Simulation summary

r2SCAN+D3(BJ) gives Cs₂Pb₂Br₃Cl₃ (space group Fmmm, #69) (remark: doubtful: it includes the strain energy of another functional's geometry) an energy of mixing from CsPbBr3 and CsPbCl3 in the Pm-3m structure of 2.310 meV/atom.